tetragonal Ag1 Rh1 (P4/mmm, No. 123) by PET-OMat-S (machine-learned potential) (remark: doubtful: the cell and its end members may not have kept one structure) -> ΔE_mix vs. Fm-3m Rh and Fm-3m Ag 339.0 meV per atom